HSE06@PBE gives ClHgI (P-4m2, no. 115) a theoretical bandgap energy of 1.65 eV.